Calculated properties

| Compound | Functional | Remark | Log10 of the desorption rate constant in s⁻¹ (200 °C) | Log10 of the desorption rate constant in s⁻¹ (300 °C) | Log10 of the desorption rate constant in s⁻¹ (400 °C) |
|---|---|---|---|---|---|
| adsorbed H2O on the Ru/Si-terminated (110) surface of CsCl-type RuSi | detailed balance with unit sticking on optB88-vdW//rev-vdW-DF2 | the same calculation in rev-vdW-DF2 missed its lab check on binding energies | 10.9 | 11.5 | 11.9 |